{"formula": "diffusion of the pair of substitutional Ti and a vacancy on Rh sites along the Σ3 (112)[1-10] symmetric tilt grain boundary in CsCl-type RhAl", "xc": "r²SCAN", "remark": "not checked against measurements; not relaxed in its magnetic state", "segregation energy from the same defect in bulk RhAl (negative if bound) [eV]": -0.96}